crystal	symmetry	system	theory	remark	result
LuTeH	P-6m2	(11-20) surface, 3.9 Å film	SCAN+rVV10	-	ionization potential 5.9 eV
SrMnSb$_{2}$	P4/nmm	(101) facet, film thickness 4.1 Å	DFT-PBEsol	not the ground state	net moment 0.9 μB per atom
TaSn2Se6	-	neutral Se vacancy (next to 1 Sn and 2 Ta) in a sheet, 27-atom cell	DFT-PBEsol	-	density of states within about 0.4 eV of the Fermi level 0.315 states/eV per atom
TiNb$_{7}$	I4/mmm	(100) facet, film thickness 9.2 Å	HSEsol	doubtful: it includes the strain energy of another functional's geometry	surface energy 2.3 J/m²
ZrMo$_{2}$VS$_{8}$	Imm2	In$_{Mo}$ defect, 1 out of 4	PET-OMat-S (machine-learned potential)	doubtful: it includes the strain energy of another functional's geometry	substitution energy 4.1 eV
Ba$_{2}$ZnSn	Fm-3m	(110) facet, film thickness 5.8 Å	sX-LDA	-	theoretical band gap 0.0 eV
Zr$_{2}$CuSi$_{4}$	Cmcm	Hf$_{Zr}$ defect (10-fold site), dopant: Hf, 25%	MS-B86bl	-	density of states within about 0.4 eV of the Fermi level 0.265 states/eV per atom
Ba2LaO3	-	(001) film, about 12 Å thick (on the ordered crystal's own axes), with Ca for the outermost Ba	DFT-r2SCAN	-	density of states within about 0.2 eV of the Fermi level 0.367 states/eV per atom
CuAu-I-type PtMn	-	-	DFT-r2SCAN	doubtful: the run may have ended in a false, metastable or unconverged electronic or spin state	density of states within about 0.4 eV of the Fermi level 0.344 states/eV per atom
NaAgN2O4	Fdd2	(100) surface, 3.8 Å film	PET-OMAD-S+D3(BJ) (machine-learned potential)	-	surface energy 0.2 J/m²
ZrRhNiIn	F-43m	neutral V$_{Zr}$ defect, 32-site supercell	DFT-PBEsol	-	density of states within about 0.4 eV of the Fermi level 0.772 states/eV per atom
HfNbMnCo	F-43m	-	DFT-HSE06	-	theoretical band gap 0.0 eV
HfFe$_{4}$Al	F-43m	neutral Hf$_{Al}$ defect, 24-site supercell	PBEsol+DMFT	-	largest lasting moment of a d shell in the paramagnet 0.833 μB; largest instantaneous moment of a d shell 1.936 μB
In2Al8N8SbAs	P-4	-	TPSS	doubtful: it includes the strain energy of another functional's geometry	energy of mixing from InAl4N4As and InAl4N4Sb in the I-4 structure 5.688 meV/atom
WNi$_{2}$Cu	P4/mmm	(110) facet, film thickness 7.5 Å	DFT-HSE06	-	theoretical band gap 0.0 eV
K5PdO2Br	P4/mmm	Sr substituting for K (10-fold site), 1 in 20	r2SCAN+rVV10	-	substitution energy -0.5 eV
GdV4Mn3O12	Im-3	Co substituting for Mn, 1 in 6	DFT-PBEsol	-	density of states within about 0.4 eV of the Fermi level 0.736 states/eV per atom; spin polarisation near the Fermi level 4.60 %; net spin moment of the cell 48.39 μB; largest spin moment on one atom 6.911 μB
V$_{5}$GaAl$_{2}$	-	slab cut parallel to the (100) plane, t$_{film}$ ≈ 9 Å, surface ∥ parent {110}_tet, Zn replacing the outermost Al	DFT (LDA)	-	work function 4.6 eV
LaCuAuGe2	I-4m2	(100) surface, 6.4 Å film	DFT-PBEsol	-	density of states within about 0.2 eV of the Fermi level 0.591 states/eV per atom
RuIrO$_{4}$	I4$_{1}$md	-	DFT-HSE06	doubtful: it includes the strain energy of another functional's geometry	energy of formation -0.9 eV per atom
Sc2RuCo	Fm-3m	(110) surface, 6.6 Å film	PET-OMat-S (machine-learned potential)	-	surface energy 1.8 J/m²
Cr$_{2}$Fe	Fmmm	-	MEAM (force field)	without LO-TO splitting	top optical phonon 253 cm⁻¹
Ti$_{3}$Cu	P4/mmm	(110) facet, film thickness 6.1 Å	DFT-r2SCAN	-	theoretical band gap 0.0 eV
HfZr2	Cmcm	-	GAM	doubtful: it includes the strain energy of another functional's geometry	energy of formation 0.0 eV per atom
SnPtO$_{4}$	C2/m	isolated sheet, 1 layer thick	r2SCAN+D3(BJ)	doubtful	hole mass (harmonic mean over directions) 1.627 m_e
h-GaTe	-	Pd$_{Ga}$ defect, 1 out of 16	MACE-MPA-0 (machine-learned potential)	doubtful: it includes the strain energy of another functional's geometry	substitution energy 0.6 eV
LaPdCuGa	R3m	-	PET-OMat-S (machine-learned potential)	-	shear modulus (Hill average) 26.09 GPa; Young's modulus (Hill average) 69.98 GPa; elastic constant C11 120.4 GPa; elastic constant C12 54.72 GPa; elastic constant C13 51.75 GPa; elastic constant C33 105.2 GPa
Ga$_{4}$Al$_{2}$N$_{5}$P	Cm	neutral V$_{Ga}$ defect (site 1 of 4), 36-atom supercell, elemental reference states	MACE-MPA-0 (machine-learned potential)	-	defect formation energy 3.9 eV
LaOH	F-43m	N$_{O}$ defect, 1 out of 8	DFT-PBEsol	-	net spin moment of the cell 1 μB; largest spin moment on one atom 0.595 μB
Sr$_{4}$Mg$_{3}$Al	P4/mmm	(110) facet, film thickness 14.3 Å	DFT-r2SCAN	-	density of states within about 0.2 eV of the Fermi level 0.826 states/eV per atom
MgZn$_{3}$Si$_{2}$O$_{8}$	C2	neutral Mg$_{Zn}$ defect (site 1 of 2), 28-atom supercell, elemental reference states	PET-OMat-S+D3(BJ) (machine-learned potential)	-	defect formation energy -2.8 eV
Y$_{4}$As$_{3}$Te	P6$_{3}$/mmc	neutral V$_{As}$ defect (site 2 of 2), 48-site supercell	rev-vdW-DF2	-	density of states within about 0.4 eV of the Fermi level 0.310 states/eV per atom